Calculated properties

Crystal; Symmetry; Case; Method; Remark; Surface formation energy [J m⁻²]; expt.
NiRhB(210) surface; Pnma; no spin; r²SCAN; -; 2.09; -
Ta₄NiAl(100) surface; P4/mcc; no spin; r²SCAN; -; 2.87; -
elpasolite Rb₂KInF₆(100) surface; -; -; r²SCAN; perhaps lowered by a distortion; 0.44; -
Co₆Ge₂B(131) surface; Amm2; -; r²SCAN; -; 1.68; -
2H-Si(10-10) surface; -; -; r²SCAN; -; 1.36; Si (Fd-3m): surface energy 1.24 J/m² (single crystal, solid-vapour)
ordered In₀.₂₅Ga₀.₇₅Se(0001) surface; P6₃mc; -; r²SCAN+rVV10; -; 0.13; -
Tl5Hg2Te5; C2/m; (110) surface; r²SCAN+rVV10; -; 0.36; -
Mn₃Si(112) surface; I4/mmm; -; r²SCAN; -; 1.84; -
Rb₂MoO₄(20-1) surface; C2/m; -; r²SCAN; -; 0.22; -
Ag₂SnTe₂S(100) surface; Cmc2₁; -; r²SCAN+rVV10; -; 0.22; -
ordered Mg₀.₇₅Zn₀.₂₅Se(210) surface; P-43m; -; r²SCAN; -; 0.75; -
Ti4MoTe4; I4/m; (110) surface; PBEsol; -; 0.45; -
CrVO4-type InPO₄(112) surface; -; -; r²SCAN; -; 0.69; -
Y₅BSe₄(310) surface; I4/m; -; r²SCAN; -; 0.73; -
SrZnO₂(101) surface; Pnma; -; r²SCAN; -; 0.92; -
Hf₆PtAl₂(11-20) surface; P-62m; -; r²SCAN; -; 2.12; -